We ran r2SCAN meta-GGA on tetragonal NbGeAs (P4/nmm, tetragonal) and found that its density is 7.82 g/cm³, its energy above competing phases is 22 meV/atom, its cohesive energy is 4.90 eV/atom and its states at Fermi level is 0.31 per eV per atom.
We ran r2SCAN+rVV10 on orthorhombic BiSb (Imm2, orthorhombic) and found that its energy of formation is -0.01 eV/atom.